OFR2 gives rhombohedral AlBiCu2O6 in R3 (remark: doubtful: it includes the strain energy of another functional's geometry) an E_f of -1.23 eV/atom.
r2SCAN+D4 predicts that tetragonal GaInTe4Zn in I-4 (remark: without LO-TO splitting) has a highest phonon wavenumber at q = 0 (without LO–TO splitting) of 221 cm^-1.
rVV10 gives trigonal GaInSTe in P-3m1 an E_f of -0.38 eV/atom.
PET-MAD-S 1.6 (machine-learned potential) gives La2NSeF in C2/m a volume of 22.2 Å^3/atom.
PET-OMAD-S (machine-learned potential) predicts that tetragonal AuPd2V in P4/mmm has a single-crystal elastic constant C44 of 77.12 GPa, a Poisson's ratio ν_H in the Hill approximation of 0.348, a v_L (polycrystal) of 4.624 km s⁻¹, a transverse elastic wave velocity in the polycrystal of 2.231 km s⁻¹ and an elastic-constant Debye temperature T_D of 304.9 K.
HSE06 predicts that Sn5SSe3Te in R3m (+1.5% uniaxial strain along [0001]) has a calculated band gap of 0.33 eV.
r2SCAN gives trigonal Br6ScSnTl in P312 ([1-100] axis strained uniaxially by +0.75%) a mean lateral strain ε_lat of -0.354 %.
r2SCAN+SOC predicts that rhombohedral As4Ir4Se3Te in R3 has a calculated E_g^dir of 1.779 eV.
SCAN predicts that WSTe in F-43m (on the lattice of SnSTe) has an electronic density of states near the Fermi level (within about 0.4 eV) of 0.818 states/eV per atom.
r2SCAN+D3(BJ) predicts that monoclinic Hf2S4SnTe2 in Cm has an E_f of -1.15 eV/atom.
MN15-L predicts that orthorhombic B2Co2MnNi in Fmm2 ([001]–[100] shear strain: +2.25%) (remark: doubtful) has a magnetic moment per atom of 0.22 μ_B/atom.
r2SCAN gives hexagonal InScSe2 in P63/mmc (+2% (0001) biaxial strain, out-of-plane dimension fixed) (remark: without LO-TO splitting) a highest phonon wavenumber at q = 0 (without LO–TO splitting) of 281 cm^-1.